DFT results

Q: What does r2SCAN give for a neutral missing chromium atom in CrTiHfN<sub>3</sub> in P3m1, #156 (periodic cell with 24 atoms) (remark: not the ground state)?
A: The mean outward shift of the defect site's first shell of neighbours is 0.109 Å and the largest shift of a host atom is 0.139 Å.

Q: What does EAM (force field) give for the (001) facet of NiCu<sub>3</sub> in Pmmn, #59 (film thickness 4.3 Å)?
A: The surface energy is 2.28 J/m².